the orthorhombic La$_{2}$IrPd(010) surface (Amm2) (t$_{film}$ = 3.9 Å) was studied in r2SCAN, where its avg. NN distance r$_{NN}$ equals 2.771 angstrom, its extent of the slab's atomic coordinates along the surface normal equals 2.894 angstrom and its minimum atomic pair distance r$_{min}$ equals 2.726 angstrom.
Within EV93, the rhombohedral CdInPSe(11$\bar{2}$0) surface (R3m) (t$_{film}$ = 6.3 Å) is found to have a VBM depth below vacuum of 5.14 eV.
An I dopant on a S site (site 2 of 2) in orthorhombic ordered Mg$_{0.5}$Zn$_{0.5}$S (Pna2$_{1}$) (1 in every 16 substituted) was studied in PBEsol, where its substitutional energy equals 2.62 eV.
the hexagonal NaSrBi(10$\bar{1}$0) surface (P$\bar{6}$2m) (t$_{film}$ = 21.6 Å) was studied in sX-LDA, where its electron affinity equals 2.83 eV.
the orthorhombic VPd$_{5}$(010) surface (Cmmm) (t$_{film}$ = 11.4 Å) was studied in HISS, where its work function equals 4.90 eV.
Within r2SCAN, a vanadium dopant on a Sn site in orthorhombic Ag$_{2}$FeSnSe$_{4}$ (Pmn2$_{1}$) (1 in every 4 substituted) is found to have a cell parameter a of 8.148 angstrom, a lattice constant b of 7.318 angstrom, a unit-cell edge length c of 6.936 angstrom, an average distance from the impurity site to the 4 nearest atoms of 2.379 angstrom and a ΔV/V (per-atom volumes) of -1.754 %.
monoclinic Sc$_{4}$As$_{2}$SbSe (P2/m) was studied in PBEsol, where its calculated electronic band gap equals 0.00 eV.
tetragonal Cs$_{2}$N$_{3}$Br (P4/mbm) was studied in PBEsol (remark: without LO-TO splitting), where its highest phonon wavenumber at q = 0 (without LO–TO splitting) equals 2090 cm⁻¹.
the tetragonal TiWN(110) surface (I4$_{1}$md) (t$_{film}$ = 8.9 Å) was studied in LDA (remark: doubtful: it includes the strain energy of another functional's geometry), where its surface energy per unit area equals 3.32 J m⁻².
A (010) slab of orthorhombic zinc metatitanate (ZnTiO$_{3}$) (Cmc2$_{1}$) (t$_{film}$ = 13.7 Å) was studied in HISS, where its calculated electronic band gap equals 4.76 eV. In the lab, bulk ZnTiO3 (R-3) shows a band gap of 3.1 eV.
P substituting for O (site 3 of 3) in NaCr3O8 (C2/m) (1 in 24) was studied in PBEsol, where its net spin magnetization integrated over the cell equals 10 μB and its maximum site-projected spin moment equals 2.159 μB.
Within PBEsol, N substituting for O in CaCuO2 (P4/mmm) (1 in 16) is found to have a substitutional energy of 4.36 eV.
monoclinic Pt$_{3}$AgAu (Cm) was studied in EAM (force field), where its average volume per atom equals 15.5 Å^3/atom.
Within r2SCAN, the cubic TaIrGe(110) surface (F$\bar{4}$3m) (t$_{film}$ = 6.3 Å) is found to have an avg. NN distance r$_{NN}$ of 2.523 angstrom, an extent of the slab's atomic coordinates along the surface normal of 4.365 angstrom and a minimum atomic pair distance r$_{min}$ of 2.463 angstrom.
tetragonal MgNi$_{2}$Si$_{2}$ (I4/mmm) was studied in TM, where its density of states within about 0.4 eV of the Fermi energy equals 0.483 states/eV per atom.
Within PET-OMat-S (machine-learned potential), orthorhombic Sc$_{3}$FeRu$_{2}$Si$_{3}$ (Amm2) is found to have an elastic Debye temperature θ$_{D}$ of 491.8 K.
Within GAM, a Br dopant on an O site (site 1 of 5) in triclinic CaGe$_{2}$O$_{5}$ (1 in every 20 substituted) (remark: doubtful: it includes the strain energy of another functional's geometry) is found to have a substitutional energy of 4.76 eV.
A neutral Cd vacancy (site 2 of 3) in tetragonal MgCd$_{5}$Te$_{6}$ (P$\bar{4}$m2) (24-atom cell, μ$_{i}$ = μ$_{i}$(pure element)) was studied in r2SCAN, where its defect formation enthalpy ΔH$_{f}$ equals 3.09 eV.
Within r2SCAN+D3(BJ), the (10-11) surface of geikielite (MgTiO3) (R-3) (12.5 Å film) is found to have a surface energy per unit area of 1.80 J m⁻².
A neutral Zr vacancy in tetragonal MgSc$_{2}$ZrO (P4/mmm) (40-atom cell, μ$_{i}$ = μ$_{i}$(pure element)) was studied in BLYP (remark: doubtful: it includes the strain energy of another functional's geometry), where its defect formation enthalpy ΔH$_{f}$ equals 0.85 eV.
A Hf dopant on a U site in orthorhombic UWB$_{4}$ (Cmmm) (1 in every 4 substituted) was studied in HSE12, where its density of states within about 0.4 eV of the Fermi energy equals 0.225 states/eV per atom, its DOS spin polarization near E$_{F}$ equals -6.60 % and its maximum site-projected spin moment equals 1.629 μB.
A two-dimensional crystal of trigonal germanium telluride (GeTe) (P3m1) (thickness of 2 layers) was studied in HSE06 (remark: doubtful), where its electron affinity equals 3.96 eV. When GeTe (R3m) is measured, the electron affinity is 4.2 eV (2e+20 carriers per cm³, from Al-Al2O3-GeTe junction, tunnelling).
Within MACE-MPA-0 (machine-learned potential), a neutral Sn-on-S antisite (next to 1 Cu, 1 In and 2 Sn) in orthorhombic AgCuIn$_{2}$Sn$_{2}$S$_{8}$ (Imm2) (28-atom cell, μ$_{i}$ = μ$_{i}$(pure element)) is found to have a defect formation enthalpy ΔH$_{f}$ of 1.73 eV.
the monoclinic HfNi$_{2}$Te$_{3}$(001) surface (C2/m) (t$_{film}$ = 14.2 Å) was studied in HSE06, where its density of states within about 0.2 eV of the Fermi energy equals 0.513 states/eV per atom.